formula & space group & system & theory & remark & result \\
\hline
alpha-aluminum(III) oxide & R$\bar{3}$c, #167 & complex of hydrogen in an interstitial position and zinc substituting for aluminum, net magnetization 1 μB (q = -1), 0 μB (q = -2) & HSE & one charge is never the lowest (negative U); the pair isn't bound at some charges; such barriers missed their lab check, and real ones can be far lower & ΔE$_{b}$ for electron capture, q = -1 (classical, from potential energy curves along the configuration coordinate) 0.09 eV; Marcus-theory energy barrier to electron capture, initial charge -1 0.08 eV; classical h⁺ capture barrier (CCD curve crossing, q$_{initial}$ = -2) 2.19 eV; E$_{b}$ (Marcus), hole capture, q = -2 1.26 eV \\
low quartz (silicon(IV) oxide) & - & boron in an interstitial position, net magnetization 0 μB (q = +3), 1 μB (q = +2) & DD-r²SCAN & one charge is never the lowest (negative U); an unsure charge correction; the carrier changes its orbital on the way; one vibration describes it poorly; such barriers missed their lab check, and real ones can be far lower & classical h⁺ capture barrier (CCD curve crossing, q$_{initial}$ = +2) 0.38 eV \\
ordered Hf$_{0.5}$Zr$_{0.5}$O$_{2}$ & Pc, #7 & nitrogen in an interstitial position, net magnetization 1 μB (q = -2), 0 μB (q = -3) & r²SCAN & one charge is never the lowest (negative U); the same atoms are lower as another defect; the host also self-traps holes; such barriers missed their lab check, and real ones can be far lower & classical h⁺ capture barrier (CCD curve crossing, q$_{initial}$ = -3) 0.17 eV; E$_{b}$ (Marcus), hole capture, q = -3 0.07 eV \\
zinc-blende ZnSe & F-43m & interstitial Se, net spin 1 μB at charge +1 and 0 μB at charge 0 & HISS & from an extrapolated curve; such barriers missed their lab check, and real ones can be far lower & classical h⁺ capture barrier (CCD curve crossing, q$_{initial}$ = 0) 0.03 eV \\
monoclinic HfO2 & P21/c & Ba on Hf's site next to F on O's site, on the O site with 3 Hf neighbours at a mean 2.08 Å, net spin 1 μB at charge +2 and 0 μB at charge +1 & DD-r²SCAN & such barriers missed their lab check, and real ones can be far lower & ΔE$_{b}$ for electron capture, q = +2 (classical, from potential energy curves along the configuration coordinate) 2.46 eV \\
bixbyite diindium trioxide & Ia$\bar{3}$, #206 & complex of hydrogen in an interstitial position and nitrogen substituting for oxygen, overall spin moment 1 μB when the defect charge is +3, 0 μB when it is +2, metastable arrangement when it is +3 & HISS & it has rearranged away from the named sites; one charge is never the lowest (negative U); the pair isn't bound at some charges; one vibration describes it poorly; the host also self-traps holes; such barriers missed their lab check, and real ones can be far lower & classical h⁺ capture barrier (CCD curve crossing, q$_{initial}$ = +2) 0.03 eV; E$_{b}$ (Marcus), hole capture, q = +2 0.02 eV \\
indium gallium zinc oxide & P2/m, #10 & complex of an indium monovacancy and aluminum substituting for zinc, ordered-cation cell, In site, coordination number 6 (O), d$_{avg}$ = 2.19 Å, M = 1 μB (q = +1), M = 2 μB (q = 0), metastable at q = +1 & HISS & the same atoms are lower as another defect; may be a broken-symmetry spin state; one charge is never the lowest (negative U); the spin is unsure; the carrier's state changes on the way, so the curve is extrapolated; from an extrapolated curve; such barriers missed their lab check, and real ones can be far lower & ΔE$_{b}$ for electron capture, q = +1 (classical, from potential energy curves along the configuration coordinate) 0.32 eV \\
4H-carborundum & - & ruthenium substituting for silicon, Si_h site, net magnetic moment 1 μB when the charge is +1 and 0 μB when it is 0 & HSE & such barriers missed their lab check, and real ones can be far lower & classical h⁺ capture barrier (CCD curve crossing, q$_{initial}$ = 0) 0.24 eV; E$_{b}$ (Marcus), hole capture, q = 0 0.23 eV \\
wurtzite aluminium nitride & P6$_{3}$mc, #186 & complex of a nitrogen monovacancy and germanium substituting for aluminum, overall spin moment 1 μB when the defect charge is -1, 0 μB when it is -2, metastable arrangement when it is -1 & r²SCAN & one charge is never the lowest (negative U); such barriers missed their lab check, and real ones can be far lower & ΔE$_{b}$ for electron capture, q = -1 (classical, from potential energy curves along the configuration coordinate) 0.02 eV; Marcus-theory energy barrier to electron capture, initial charge -1 0.03 eV; E$_{b}$ (Marcus), hole capture, q = -2 1.90 eV \\
β-trisilicon tetranitride & - & complex of a nitrogen monovacancy and carbon substituting for silicon, 3-fold Si-coordinated N site, mean distance 1.74 Å, total magnetic moment 0 μB for q = -1 and 1 μB for q = -2, metastable configuration for q = -2 & HISS & such barriers missed their lab check, and real ones can be far lower & ΔE$_{b}$ for electron capture, q = -1 (classical, from potential energy curves along the configuration coordinate) 0.05 eV; Marcus-theory energy barrier to electron capture, initial charge -1 0.06 eV \\
wurtzite GaN & P63mc & Li on Ga's site next to interstitial F, net spin 0 μB at charge +1 and 1 μB at charge 0 & r²SCAN & the same atoms are lower as another defect; the spin is unsure; may be a broken-symmetry spin state; the carrier changes its orbital on the way; one charge would lose its carrier to a band; from an extrapolated curve; such barriers missed their lab check, and real ones can be far lower & classical h⁺ capture barrier (CCD curve crossing, q$_{initial}$ = 0) 0.16 eV; E$_{b}$ (Marcus), hole capture, q = 0 0.14 eV \\
cubic Y2O3 & Ia-3 & Ti on Y's site, on the Y site with 6 O neighbours at a mean 2.28 Å, net spin 0 μB at charge +1 and 1 μB at charge 0 & HISS & the host also self-traps holes; such barriers missed their lab check, and real ones can be far lower & classical h⁺ capture barrier (CCD curve crossing, q$_{initial}$ = 0) 1.20 eV; E$_{b}$ (Marcus), hole capture, q = 0 1.11 eV \\
rhombohedral LaAlO3 & R-3c & Mg on Al's site, net spin 1 μB at charge 0 and 0 μB at charge -1 & DD-r²SCAN & such barriers missed their lab check, and real ones can be far lower & ΔE$_{b}$ for electron capture, q = 0 (classical, from potential energy curves along the configuration coordinate) 1.86 eV \\
zinc-blende gallium(III) antimonide & - & copper substituting for gallium, net magnetization 1 μB (q = -1), 0 μB (q = -2) & HSE & depends on the cell's size; such barriers missed their lab check, and real ones can be far lower & ΔE$_{b}$ for electron capture, q = -1 (classical, from potential energy curves along the configuration coordinate) 0.85 eV; Marcus-theory energy barrier to electron capture, initial charge -1 1.76 eV; E$_{b}$ (Marcus), hole capture, q = -2 0.28 eV \\
disilicon dinitride oxide & Cmc2$_{1}$, #36 & chromium substituting for silicon, net magnetization 2 μB (q = 0), 3 μB (q = -1) & DD-r²SCAN & from an extrapolated curve; such barriers missed their lab check, and real ones can be far lower & ΔE$_{b}$ for electron capture, q = 0 (classical, from potential energy curves along the configuration coordinate) 2.03 eV; classical h⁺ capture barrier (CCD curve crossing, q$_{initial}$ = -1) 1.51 eV \\
β-Ga2O3 & C2/m & vacancy of Ga next to interstitial H, on the Ga site with 4 O neighbours at a mean 1.84 Å, net spin 1 μB at charge -1 and 0 μB at charge -2, in a metastable form at charge -2 & DD-r²SCAN & such barriers missed their lab check, and real ones can be far lower & ΔE$_{b}$ for electron capture, q = -1 (classical, from potential energy curves along the configuration coordinate) 0.23 eV; Marcus-theory energy barrier to electron capture, initial charge -1 0.23 eV \\
zinc-blende indium monophosphide & F$\bar{4}$3m, #216 & arsenic substituting for indium, net magnetization 0 μB (q = +2), 1 μB (q = +1) & HISS & from an extrapolated curve; such barriers missed their lab check, and real ones can be far lower & ΔE$_{b}$ for electron capture, q = +2 (classical, from potential energy curves along the configuration coordinate) 0.33 eV \\
wurtzite zinc monoxide & P6$_{3}$mc, #186 & technetium substituting for zinc, overall spin moment 3 μB when the defect charge is +2, 4 μB when it is +1, metastable arrangement when it is +2 & HSE & such barriers missed their lab check, and real ones can be far lower & classical h⁺ capture barrier (CCD curve crossing, q$_{initial}$ = +1) 0.17 eV \\
periclase (magnesium monoxide) & - & iron substituting for magnesium, net magnetization 4 μB (q = 0), 3 μB (q = -1) & DD-r²SCAN & such barriers missed their lab check, and real ones can be far lower & ΔE$_{b}$ for electron capture, q = 0 (classical, from potential energy curves along the configuration coordinate) 0.00 eV; Marcus-theory energy barrier to electron capture, initial charge 0 0.00 eV \\
hexagonal lanthanum sesquioxide & - & tin substituting for lanthanum, net magnetization 1 μB (q = 0), 0 μB (q = -1) & HISS & one charge is never the lowest (negative U); such barriers missed their lab check, and real ones can be far lower & ΔE$_{b}$ for electron capture, q = 0 (classical, from potential energy curves along the configuration coordinate) 0.31 eV; Marcus-theory energy barrier to electron capture, initial charge 0 0.25 eV \\
zinc-blende gallium monophosphide & F$\bar{4}$3m, #216 & rhenium substituting for gallium, net magnetization 1 μB (q = +1), 0 μB (q = 0) & HISS & from an extrapolated curve; such barriers missed their lab check, and real ones can be far lower & classical h⁺ capture barrier (CCD curve crossing, q$_{initial}$ = 0) 0.50 eV \\
monoclinic zirconium(IV) oxide & P2$_{1}$/c, #14 & nitrogen substituting for oxygen, 3-fold Zr-coordinated O site, mean distance 2.09 Å, total magnetic moment 0 μB for q = +3 and 1 μB for q = +2, metastable configuration for q = +3 & HSE & one charge is never the lowest (negative U); a lower electronic state was found; such barriers missed their lab check, and real ones can be far lower & ΔE$_{b}$ for electron capture, q = +3 (classical, from potential energy curves along the configuration coordinate) 1.71 eV; Marcus-theory energy barrier to electron capture, initial charge +3 2.01 eV \\
zinc-blende gallium monoarsenide & F$\bar{4}$3m, #216 & complex of hydrogen in an interstitial position and an arsenic-on-gallium antisite, overall spin moment 0 μB when the defect charge is +1, 1 μB when it is 0, metastable arrangement when it is +1 & r²SCAN & one charge is never the lowest (negative U); such barriers missed their lab check, and real ones can be far lower & ΔE$_{b}$ for electron capture, q = +1 (classical, from potential energy curves along the configuration coordinate) 0.41 eV; Marcus-theory energy barrier to electron capture, initial charge +1 0.46 eV; classical h⁺ capture barrier (CCD curve crossing, q$_{initial}$ = 0) 0.25 eV; E$_{b}$ (Marcus), hole capture, q = 0 0.20 eV \\
zinc-blende Si$_{0.5}$Ge$_{0.5}$ & F$\bar{4}$3m, #216 & complex of a germanium monovacancy and carbon substituting for silicon, ordered alloy, total magnetic moment 1 μB for q = -1 and 0 μB for q = -2 & HISS & the same atoms are lower as another defect; such barriers missed their lab check, and real ones can be far lower & ΔE$_{b}$ for electron capture, q = -1 (classical, from potential energy curves along the configuration coordinate) 0.00 eV; Marcus-theory energy barrier to electron capture, initial charge -1 0.00 eV; E$_{b}$ (Marcus), hole capture, q = -2 1.32 eV \\